When an F atom (in CF2; bonded to C; one of 2 alike) of reacted CF2 (inserted into a surface Ge-Si bond) on (100)-oriented Si$_{0.5}$Ge$_{0.5}$ in the 2×1 dimer reconstruction with one chemisorbed H at every dimer atom (coverage = 0.82/nm2) is calculated with PBEsol ΔSCF on r2SCAN+rVV10 geometries (remark: one random arrangement of the alloy; other products may be lower), the fluorine 1s ionisation energy referred to the adsorbate-free surface's vacuum level after calibration against a single measured line is 690.74 eV.
When an F atom (bonded to Si of the surface; accepting an H bond from O) of reacted F2 (split into F (on Si) and HF (with H from the slab, with no bond to the surface)) on 4H-SiC(0001), with one OH on each top Si atom (coverage 1.02 per nm²) is calculated with PBEsol ΔSCF on r2SCAN+rVV10 geometries (remark: an idealized termination; other products may be lower), the fluorine 1s ionisation energy referred to the adsorbate-free surface's vacuum level after calibration against a single measured line is 690.80 eV.
We ran r2SCAN ΔSCF on HSE06 geometries on an added F atom (bonded to 1 In at 2.11 Å; 2.6 Å into the amorphous In3GaZn2O8 from the interface) at an O vacancy with added F (charge +1; 2.6 Å into the amorphous In3GaZn2O8 from the interface) in a stack of amorphous Al$_2$O$_3$ film on amorphous In$_3$GaZn$_2$O$_8$ (remark: atoms' shifts narrowly missed their lab check; one small model of the interface) and found that its binding energy (BE) of fluorine 1s electrons referred to the top of the valence band of amorphous In$_3$GaZn$_2$O$_8$, calibrated using one measured line is 684.18 eV.
When an F atom (bonded to Ga of the surface; F-surface Ga 1.86 Å) of reacted NF3 (split into NO (with O from the slab, on O), F (on In and Zn) and 2 × F (on Ga)) on bare amorphous InGaZnO4 (coverage 0.86 per nm²) is calculated with PBEsol ΔSCF on r2SCAN+rVV10 geometries (remark: its lab check passed, but had no case like this; one small patch, and a learned potential made the glass; other products may be lower), the fluorine 1s ionisation energy referred to the adsorbate-free surface's vacuum level after calibration against a single measured line is 690.08 eV.
We ran r2SCAN ΔSCF on r2SCAN+rVV10 geometries on an F atom (bonded to Si of the surface; one of 2 alike) of reacted NF3 (split into FNO (with O from the slab, with no bond to the surface) and 2 × F (on Si)) on amorphous SiO$_2$ surface at a coverage of 4.1 OH per nm² (coverage = 0.69/nm2) (remark: its lab check passed, but had no case like this; one small patch, and a learned potential made the glass; the surface is metastable, as it has a lower form; other products may be lower) and found that its fluorine 1s ionisation energy referred to the adsorbate-free surface's vacuum level after calibration against a single measured line is 692.76 eV.
When an F atom (bonded to W, and to 2 Mo of the surface; one of 2 alike) of intact adsorbed WF6 on clean Mo(110) surface (coverage = 0.89/nm2) is calculated with RPBE ΔSCF on r2SCAN+rVV10 geometries (remark: its lab check passed, but had no case like this; partly dissociated, with a bond stretched by over 18%; at best metastable, as a reacted form is lower), the E$_B$(F 1s) (E$_F$ = 0, calibrated to one experimental line) is 684.12 eV.
We ran HSE06 ΔSCF on r2SCAN+rVV10 geometries on a surface F atom (bonded to 2 Zr; 0.9 Å below the surface's top heavy atom; one of 9 alike) of fluorinated monoclinic ZrO2(-111), with 18.0 F per nm² (remark: its lab check passed, but had no case like this; the surface is metastable, as it has a lower form) and found that its F 1s core ionization energy (vacuum-level reference, calibrated using one measured peak) is 691.92 eV.
We ran PBEsol ΔSCF on r2SCAN+rVV10 geometries on an F atom (in F3Si; bonded to Si, and to Al of the surface) of reacted SiF4 (split into F3Si (on Al, F and O) and F (on Al)) on a-Al$_2$O$_3$ with F coverage of 7.2 nm⁻² (coverage = 0.90/nm2) (remark: its lab check passed, but had no case like this; one small patch, and a learned potential made the glass; the surface is metastable, as it has a lower form; other products may be lower) and found that its fluorine 1s ionisation energy referred to the adsorbate-free surface's vacuum level after calibration against a single measured line is 693.40 eV.
When an F atom (bonded to C, and to Hf of the surface) of intact adsorbed CF4 on hydroxylated monoclinic HfO$_2$(-111) surface (2.3 terminal OH/nm², 2.3 bridging OH/nm²) (coverage = 0.76/nm2) is calculated with HSE06 ΔSCF on r2SCAN+rVV10 geometries (remark: its lab check passed, but had no case like this), the fluorine 1s ionisation energy referred to the adsorbate-free surface's vacuum level after calibration against a single measured line is 694.45 eV.
We ran RPBE ΔSCF on r2SCAN+rVV10 geometries on an F atom (bonded to W; F-W 1.88 Å) of intact adsorbed WF6 on clean Ru(0001) surface (coverage = 0.99/nm2) (remark: its lab check passed, but had no case like this) and found that its E$_B$(F 1s) (E$_F$ = 0, calibrated to one experimental line) is 683.41 eV.
We ran RPBE ΔSCF on r2SCAN+rVV10 geometries on an F atom (bonded to B, and to Ru of the surface; one of 2 alike) of intact adsorbed BF3 on clean (110) surface of RuAl (coverage = 1.00/nm2) (remark: its lab check passed, but had no case like this) and found that its E$_B$(F 1s) (E$_F$ = 0, calibrated to one experimental line) is 685.71 eV.
When an F atom (bonded to C; one of 12 alike) of gaseous bis(hexafluoroacetylacetonato)palladium (Pd(hfac)2) (isolated molecule) is calculated with RPBE ΔSCF on r2SCAN+rVV10 geometries (remark: its lab check passed, but lacked some of these elements), the F 1s core ionization energy (vacuum-level reference, calibrated using one measured peak) is 694.01 eV and the ΔBE(F 1s) vs. F bonded to H in HF(g) is -0.30 eV.
When an F atom (bonded to 5 Mg of the surface) of reacted CF2 (split into CO (with O from the slab, on Mg) and 2 × F (on Mg)) on bare MgO(100) (coverage 0.71 per nm²) is calculated with PBEsol ΔSCF on r2SCAN+rVV10 geometries (remark: its lab check passed, but had no case like this; other products may be lower), the fluorine 1s ionisation energy referred to the adsorbate-free surface's vacuum level after calibration against a single measured line is 690.17 eV.
We ran PBEsol ΔSCF on HSE06 geometries on an added F atom (bonded to 1 Si at 1.58 Å; 0.6 Å into the amorphous SiO2 from the interface) at a Si dangling bond (backed by three C) with added F (charge +1; spin moment 1 μB; at the interface) in a stack of SiO$_2$ on a 4H-SiC(11-20) substrate (remark: atoms' shifts narrowly missed their lab check; one small model of the interface; the mean of any spin-split line; includes a wider rearrangement of the stack) and found that its F 1s CEBE (zero at E$_V$ of 4H-SiC, scale calibrated to one measured line) is 685.30 eV.
We ran RPBE ΔSCF on r2SCAN+rVV10 geometries on an F atom (bonded to Si of the surface; one of 3 alike) of reacted SF4 (split into FS (on Co and Si) and 3 × F (on Si)) on CoSi$_2$(111) (bare, Si-Co-Si termination) (coverage = 0.91/nm2) (remark: its lab check passed, but had no case like this; other products may be lower) and found that its E$_B$(F 1s) (E$_F$ = 0, calibrated to one experimental line) is 684.81 eV.
We ran RPBE ΔSCF on r2SCAN+rVV10 geometries on an F atom (bonded to 2 Al of the surface) of reacted hexafluorobutadiene (split into 2 × F (on Al) and C4F4 (on Al and Ni)) on clean (110) surface of NiAl (coverage = 1.08/nm2) (remark: its lab check passed, but had no case like this; other products may be lower) and found that its E$_B$(F 1s) (E$_F$ = 0, calibrated to one experimental line) is 684.86 eV.
We ran RPBE ΔSCF on r2SCAN+rVV10 geometries on an F atom (bonded to 3 Rh of the surface) of the adsorbed product of the step MoF6 → MoF5* + F* on clean Rh(111) surface (coverage = 1.01/nm2) (remark: its lab check passed, but had no case like this; the product may have lower forms) and found that its E$_B$(F 1s) (E$_F$ = 0, calibrated to one experimental line) is 682.71 eV.
We ran PBEsol ΔSCF on r2SCAN+rVV10 geometries on a surface F atom (bonded to In of the adsorbate; 1.1 Å below the adsorbate-free surface's top heavy atom) beside reacted InMe3 (split into C2H6FIn (with F from the slab, with no bond to the surface) and CH3 (on Si)) on Si(100)-(2×1), with one F on each dimer atom (coverage 0.85 per nm²) (remark: its lab check passed, but had no case like this; other products may be lower) and found that its fluorine 1s ionisation energy referred to the adsorbate-free surface's vacuum level after calibration against a single measured line is 689.34 eV.
When an F atom (bonded to P; one of 12 alike) of gaseous tetrakis(trifluorophosphine)platinum (Pt(PF3)4) (isolated gas-phase molecule) is calculated with PBEsol ΔSCF on r2SCAN+rVV10 geometries (remark: its lab check passed, but lacked some of these elements), the F 1s core ionization energy (vacuum-level reference, calibrated using one measured peak) is 693.79 eV and the ΔBE(F 1s) vs. F bonded to H in HF(g) is -0.51 eV.
When an F atom (bonded to Ti; one of 2 alike) of intact adsorbed TiF4 on NH$_2$/NH-terminated β-Si$_3$N$_4$(0001) with 6.0 NH$_2$ nm⁻² and 6.0 NH nm⁻² (coverage = 0.67/nm2) is calculated with HSE06 ΔSCF on r2SCAN+rVV10 geometries (remark: its lab check passed, but had no case like this), the fluorine 1s ionisation energy referred to the adsorbate-free surface's vacuum level after calibration against a single measured line is 688.75 eV.
When an F atom (in F4W; bonded to W; F-W 1.83 Å) of reacted WF6 (split into F4W (on Al and N) and 2 × F (on Al)) on clean (10-10) surface of AlN (coverage = 1.08/nm2) is calculated with r2SCAN ΔSCF on r2SCAN+rVV10 geometries (remark: its lab check passed, but had no case like this; other products may be lower), the fluorine 1s ionisation energy referred to the adsorbate-free surface's vacuum level after calibration against a single measured line is 689.45 eV.
We ran PBEsol ΔSCF on r2SCAN+rVV10 geometries on an F atom (bonded to C, and to Ir of the surface) of intact adsorbed hexafluorobutadiene on O-covered Ir(111) (0.25 ML, fcc sites, 2×2) (coverage = 0.98/nm2) (remark: its lab check passed, but had no case like this; at best metastable, as a reacted form is lower; a bond of the surface opens) and found that its E$_B$(F 1s) (E$_F$ = 0, calibrated to one experimental line) is 684.93 eV.
We ran r2SCAN ΔSCF on r2SCAN+rVV10 geometries on an F atom (in FN; bonded to N) of reacted NF3 (split into FN (on Cu) and 2 × F (on Cu)) on clean Cu(111) surface (coverage = 1.14/nm2) (remark: its lab check passed, but had no case like this; other products may be lower) and found that its E$_B$(F 1s) (E$_F$ = 0, calibrated to one experimental line) is 684.16 eV.
We ran PBEsol ΔSCF on r2SCAN+rVV10 geometries on an F atom (in F4S; bonded to S, and to Co of the surface) of reacted SF6 (split into F4S (on Co) and 2 × F (on Co)) on clean Co(0001) surface (coverage = 1.19/nm2) (remark: its lab check passed, but had no case like this; other products may be lower) and found that its E$_B$(F 1s) (E$_F$ = 0, calibrated to one experimental line) is 684.54 eV.